optB88-vdW//rev-vdW-DF2 predicts that the surface step CH3* + O* → CH2* + OH* on the (111) face of nickel (remark: not checked against measurements) has a reaction energy relative to isolated adsorbed species, without coadsorbate interactions of 0.25 eV.
r2SCAN gives O vacancy in the vicinity of the a-Al2O3/a-ZrO2 interface (5.4 Å from interface 1 on the amorphous ZrO2 side, bonded to 3 Zr atoms, E_F at the valence-band top of amorphous ZrO2, relative to molecular O2) (remark: one site in one model; not checked against measurements) an E_f (q = +1) of 2.69 eV and an E_f (q = 0) of 6.03 eV.